{"formula": "trigonal ZnBeSe₂", "sg": "P3m1", "xc": "r2SCAN", "K_0 [GPa]": 70}
{"formula": "orthorhombic BaPt₂Ge₂", "sg": "Cmcm", "xc": "r2SCAN", "K_0 [GPa]": 64}
{"formula": "monoclinic NiCr₂Se₄", "sg": "C2/m", "xc": "r2SCAN", "K_0 [GPa]": 69}
{"formula": "tetragonal CaMgAu₂", "sg": "P4/mmm", "xc": "r2SCAN", "K_0 [GPa]": 70}
{"formula": "tetragonal SrPt₃Ge", "sg": "I4mm", "xc": "r2SCAN", "K_0 [GPa]": 134}
{"formula": "Ba2Mn2S5", "sg": "P4/mmm", "xc": "r2SCAN", "K_0 [GPa]": 54}
{"formula": "hexagonal Zr₄InGaC₂", "sg": "P6̄m2", "xc": "r2SCAN", "K_0 [GPa]": 132}
{"formula": "Ta3AsP6O24", "sg": "R3", "xc": "r2SCAN", "K_0 [GPa]": 55}
{"formula": "orthorhombic Ti₂TaV₂B₆", "sg": "Cmmm", "xc": "r2SCAN", "K_0 [GPa]": 266}
{"formula": "hexagonal Mg₃NiPd₂In₃", "sg": "P6̄2m", "xc": "r2SCAN", "K_0 [GPa]": 87}
{"formula": "Tb3MnB7", "sg": "Cmcm", "xc": "r2SCAN", "K_0 [GPa]": 163}
{"formula": "BaAu2Ge2", "sg": "I4/mmm", "xc": "r2SCAN", "K_0 [GPa]": 68}
{"formula": "Nb₆Co₁₆Si₇ G phase", "xc": "r2SCAN", "K_0 [GPa]": 229}
{"formula": "tetragonal Zr₂Rh₂In", "sg": "P4/mbm", "xc": "r2SCAN", "K_0 [GPa]": 153}
{"formula": "trigonal YSc₃C₂S₂", "sg": "P3m1", "xc": "r2SCAN", "K_0 [GPa]": 127}
{"formula": "Ta2Ni3Pt2", "sg": "C2/m", "xc": "r2SCAN", "K_0 [GPa]": 255}